Computed values

| crystal | case | functional | remark | Hf 4f7/2 binding energy shift relative to the substrate peak [eV] |
|---|---|---|---|---|
| hydroxylated monoclinic HfO2(-111), with 2.3 terminal OH and 2.3 bridging OH per nm² | surface Hf atom (bonded to 6 O, and to Cl of the adsorbate; 1.8 Å below the adsorbate-free surface's top heavy atom; one of 2 alike) beside the adsorbed product of the step O-H* + ZrCl4 → O-ZrCl3* + HCl, coverage 0.76 per nm² | PBEsol ΔSCF on r2SCAN+rVV10 geometries | its lab check passed, but had no case like this; the product may have lower forms; less sure for a transition metal in a compound | 0.12 |